NaBrF<sub>2</sub> [No. 194], at 8 gigapascals
functional: DD-RSH-CAM
calculated band gap: 5.10 eV

Mo2SeTe3 [Pm], -1.5% uniaxial strain along [100]
functional: HSE06+D3(BJ)
calculated band gap: 0.00 eV

Mg2Cu3S4Te [R3m]
functional: r²SCAN-L
calculated band gap: 0.00 eV

TiPd [P4/mmm]
functional: LDA
calculated band gap: 0.00 eV

rubidium cadmium zirconium oxide Rb<sub>2</sub>CdZrO<sub>4</sub> [No. 82]
functional: LAK
calculated band gap: 3.24 eV

sodium strontium lanthanum telluride NaSr<sub>2</sub>LaTe<sub>4</sub> [No. 10]
functional: RS-DDH+SOC
calculated band gap: 1.67 eV

monoclinic GaTe [C2/m], +4.5% uniaxial strain along [010], other dimensions held
functional: HSE06+D3(BJ)
calculated band gap: 1.33 eV
measured: unstrained GaTe (C2/m): band gap = 1.66 eV (298 K)

MoSTe [C2/m], on the lattice of HfSTe
functional: r2SCAN
calculated band gap: 0.00 eV